- free-standing rutile (P42/mnm) TiO2(100) slab with 6 cation layers, 2×2 surface supercell (54 Å²), each surface carrying 3 substitutional NH on O sites: one-shot HSE06 on r2SCAN+rVV10 orbitals and geometries (remark: not checked against measurements; sensitive to the arrangement of H; the k-mesh can miss a band edge) ionisation energy I measured to the upper of the slab's two vacuum levels 6.68 eV, depth of the valence band maximum below the lower of the two surface vacuum levels 6.65 eV